β-Ga2O3:P (C2/m, [P] = 6.3×10²⁰ cm⁻³, on 1.67% of Ga sites), periodic array of neutral dopants, site beside 4 O, at the undoped r2SCAN lattice, a competing form, site symmetry m by DFT (r2SCAN) (remark: not checked against measurements) => energy relative to the preferred form with site symmetry m 0.45 eV, interatomic distance from P averaged over its first nearest neighbors (1NN) 1.833 Å, smallest first-neighbour distance around phosphorus 1.624 Å, d_max(P–NN) 2.350 Å, off-site displacement of the phosphorus atom 0.28 Å
perovskite cell of 8 BaTiO3 units with co-substitution of 1 Ba by Nd and 1 Ti by Al, one quasi-random atomic arrangement, lattice vectors frozen at their stress-free values, symmetry R3m, pseudo-cubic axes a, b, c from shortest to longest, one domain at 0 K by DFT (LDA) (remark: the same calculation in r2SCAN+rVV10 missed its lab check; seems to include a switch that may be irreversible; the cell is polar, so this may be a frozen ferroelectric's response) => ε_r along c between E = −1 and +1 MV/cm 193, polarization change ΔP from 0 to 1 MV/cm along the stiffer of the ±c directions 8.21 μC/cm2, energy-storage density W at E = 1 MV/cm (E ∥ c, stiffer polarity) 3.58 J/cm³, induced polarization P_ind at E = 1 MV/cm (along c, softer polarity) 25.84 μC/cm2, stored energy density at 1 MV/cm along c (softer field polarity) 8.01 J/cm³
a-InGaZnO (In:Ga:Zn = 5:1:6), In atom (neighbours O at 2.11, 2.12, 2.13, 2.15 and 2.25 Å; nearest metal Zn at 2.99 Å; 2.02 Å from the defect) at an O vacancy with one H 2.4 Å away (charge 0; as H on metal; the missing O was bonded to 2 In and 2 Zn; the metals nearest to the vacant site are In at 1.8 Å, In at 2.0 Å, In at 2.5 Å, Zn at 2.5 Å and Zn at 2.8 Å) by HSE06 on r2SCAN geometries (remark: a learned potential made the glass; it may ionize in a larger cell; this form is never the stable one in HSE06) => local s spin magnetization inside the PAW sphere 0.031 electrons, p component of the local spin magnetization in the PAW sphere 0.031 electrons, atomic d spin population ρ_d within the PAW radius 0.012 electrons
cubic scandium sesquioxide (space group Ia-3), Pb(Sc), Wyckoff 8a site with 6 O neighbours, mean distance 2.12 Å, chemical potentials set to the elemental phases by hybrid DFT (HSE06) (remark: a hybrid suits this metal reservoir poorly; not checked against measurements) => formation energy ΔE_f with the Fermi level at the center of the bandgap 8.30 eV, most stable charge state with the Fermi level at midgap 1 e, defect formation energy ΔH_D,q (q = +1, E_F = E_V) 5.44 eV, defect formation energy ΔH_D,q (q = -1, E_F = E_V) 11.35 eV
ZrSi2 (zirconium disilicide) (space group Cmcm), Mo(Si), lowest-energy inequivalent site, rich limits bounded by the elemental phases or spontaneous vacancy formation, competing compounds not considered by PBEsol on r2SCAN geometries (remark: not checked against measurements) => Mo impurity formation energy in the Zr-rich limit, referenced to bulk Mo 0.93 eV, Mo impurity formation energy in the Si-rich limit, referenced to bulk Mo 2.07 eV
HfSiO4 (hafnium(IV) silicate) (space group I4_1/amd), Re(Hf) by hybrid DFT (HSE06) (remark: spin-orbit coupling matters here, and is left out; less sure for a partly filled d or f shell; the host's gap may be too narrow) => (3+/2+) defect level above the top of the valence band 0.78 eV, (3+/2+) defect level below the bottom of the conduction band 6.46 eV, (2+/+) defect level above the top of the valence band 2.04 eV, (2+/+) defect level below the bottom of the conduction band 5.21 eV, (+/0) defect level above the top of the valence band 3.12 eV, (+/0) defect level below the bottom of the conduction band 4.13 eV
monoclinic hafnium(IV) oxide (space group P2_1/c), W(Hf)–V(Hf) complex, spin state with total moment 1 μB for defect charge +1 and 0 μB for defect charge 0, metastable form of the defect at charge 0 by hybrid DFT (HSE06) (remark: one charge is never the lowest (negative U); the host also self-traps holes; such energies were too low in their lab check) => vertical optical emission energy, defect to valence band, charge 0 before capture 0.35 eV, vertical optical transition energy for hole ionization at q = +1 3.43 eV
wurtzite AlN co-doped with Ca (8.33% of cation sites) and Hf (8.33% of cation sites), (0001) film under -3% biaxial strain, one quasirandom Al40Ca4Hf4N48 supercell, lowest of the unconstrained polarization-reversal paths found, 48 f.u. reversed by HSE06 on r2SCAN+rVV10 geometries (remark: not checked against measurements) => transition-state energy for polarization switching, relative to the initial polar state 86.3 meV per formula unit
a-InGaZnO (In:Ga:Zn = 10:1:1), O atom (bonded to 4 In; 2.63 Å from the defect) at interstitial H (charge +1; as a hydroxyl; nearest metals In at 2.8 Å, In at 2.9 Å, In at 2.9 Å, In at 3.0 Å and In at 3.0 Å) by LAK on r2SCAN geometries (remark: such values missed their lab check; a learned potential made the glass; includes a lasting rearrangement of the glass) => C_Q (e²qQ/h) of ¹⁷O 1.16 MHz
SrF2 (strontium difluoride) (space group Fm-3m), fluorite structure, uniaxial tension along [111], all other stress components relaxed by HSE06 on r2SCAN geometries (remark: the same calculation in r2SCAN missed its lab check) => ideal strength in tension, estimated at the strain where the r2SCAN stress peaks 5.97 GPa
O at the asymmetric 52.2° grain boundary (3 -4 0)/(2 -11 10) (Σ75) in fcc Ir, lowest arrangement found, 1.8 solute atoms per nm² by PBEsol with spin–orbit coupling + Landauer transport (remark: the same calculation in r2SCAN missed its lab check on pure metals' clean boundaries; the solute changed the boundary's structure) => solute-induced increase in specific grain boundary resistance 0.066 fΩ m², specific resistance 0.678 fΩ m², average reflection probability R for electrons incident from the (3 -4 0) grain 57.0 %, average reflection probability R for electrons incident from the (2 -11 10) grain 56.5 %, area-normalized Landauer conductance 0.8371 ×10¹⁵ S/m²
HfBr2* + H* → HfBr* + HBr* on HfN(100) (Hf/N termination) by harmonic transition-state theory on RPBE//rev-vdW-DF2 (remark: a lower path, on which other bonds change too, may exist; freeing the products takes more than this barrier; a reactant or product has no intact minimum) => log10 of the forward reaction rate per site in s⁻¹ at unit coverages and 200 °C -21.8, log10 of the forward reaction rate per site in s⁻¹ at unit coverages and 300 °C -15.7, log10 of the forward reaction rate per site in s⁻¹ at unit coverages and 400 °C -11.3